Computed values

Task: estimate the DFT-r2SCAN result for Ga4As3Bi (Pmm2) (remark: without LO-TO splitting).
Answer: highest phonon wavenumber at q = 0 (without LO–TO splitting) 262 cm-1

Task: estimate the DFT-PBE result for B2 RhAl.
Answer: elastic stiffness c44 109.8 GPa, ν_VRH 0.294, longitudinal wave velocity of the polycrystalline aggregate 6.326 km/s, isotropic aggregate VS 3.416 km/s and elastic-constant Debye temperature TD 475.9 K

Q: What does BLYP give for K1 La1 O6 Ti2 (Fm3̄m)?
A: The calculated energy band gap is 1.69 eV.

Q: What does DFT-PBEsol give for Te1 Zn1 (P6₃mc) (+1% [0001] uniaxial strain)?
A: The unit-cell parameter a is 4.266 Å, the cell parameter along the c axis is 14.16 Å, the ρ is 5.746 g/cc, the mean nearest-neighbor separation is 2.623 Å, the smallest first-neighbour distance of zinc is 2.623 Å and the distance from Zn to its farthest first-shell neighbor is 2.641 Å.
When unstrained Te1 Zn1 (cubic, F-43m) is measured, the density is 5.72 g/cm³ (298 K).

Task: estimate the DFT-PBEsol result for B2 N1 P1 (P4̄m2) ((001) plane strained biaxially by -2.4%, remaining dimensions unchanged) (remark: doubtful: the gap is so narrow that the bands may be inverted).
Answer: electron effective mass m* 0.18 m₀

Q: What does WC give for antifluorite Li2Te (Fm-3m)?
A: The calculated minimum direct band gap is 3.109 eV.

Q: What does DFT-HSE06 give for a 2D slab of Au1 Cl1 (+0.5% in-plane biaxial strain)?
A: The ionization potential (IP) is 6.55 eV.

Task: estimate the vdW-DF-cx result for Re3MoO12 (I4mm) (at 6 GPa) (remark: doubtful).
Answer: density of states within about 0.4 eV of the Fermi energy 0.182 states/eV per atom